Simulation summary

Crystal	Symmetry	Method	Result
Mg4Ni3Cu	P4/mmm	r²SCAN	unscreened plasma energy of free electrons 6.00 eV; least unscreened plasma energy over polarisations 5.64 eV; lowest plasmon 14.08 eV; plasmonic quality −ε1/ε2 at 633 nm 0.46; sunlight absorbed by an opaque piece 31 %; daylight through a 10 nm film 31 %
Ba2Ir2In	C2/c	r²SCAN	formation energy -0.37 eV/atom
CrNaP2Se6	C2	HSE	computed band gap 1.93 eV
IrNb2Te6	C2/m	r²SCAN+rVV10	unscreened plasma energy of free electrons 2.76 eV; least unscreened plasma energy over polarisations 1.55 eV; lowest plasmon 18.59 eV; sunlight absorbed by an opaque piece 55 %; daylight through a 10 nm film 42 %; width of hyperbolic range 0.00 eV
Al7Mg3Pt4	C2/m	r²SCAN	permittivity at 633 nm (ε1) -15; permittivity at 633 nm (ε2) 21
BeCrCsSe3	Cmcm	r²SCAN+rVV10	energy above hull 0.0 meV/atom; cohesive energy 3.83 eV/atom; density 4.89 g/cm³
K2PbTe4Th	P2/m	r²SCAN+rVV10	mean Bader charge (K) 0.79 e; mean Bader charge (Pb) 0.81 e; mean Bader charge (Th) 2.07 e; mean Bader charge (Te) -1.12 e
Rb3Pb2NiF9	P-3m1	r²SCAN+U	electrons per atom (filled shells, Rb 4p) 6.0; band centre from the valence band top (filled shells, Rb 4p) -9.88 eV; electrons per atom (filled shells, Pb 6s) 1.8; band centre from the valence band top (filled shells, Pb 6s) -5.14 eV; electrons per atom (filled shells, Pb 6p) 0.7; band centre from the valence band top (filled shells, Pb 6p) -4.34 eV